DFT results

Calculations on CaSiTeO6 (space group P312) with HSE06 yield a theoretical bandgap energy of 5.47 eV.
Calculations on Cu₂ZnGeTeS₃ (space group Cm) with r2SCAN+rVV10 yield a B0 of 76 GPa.
Calculations on a V_{S}⁰ center in CsSb₂S₄ (space group P-1) with r2SCAN+rVV10 yield a vacancy-induced Δμ_tot of 0.00 Bohr magnetons.
Calculations on BaBi₃Fe₃TiO₁₂ (space group R3) with HSE06 yield a theoretical bandgap energy of 3.58 eV.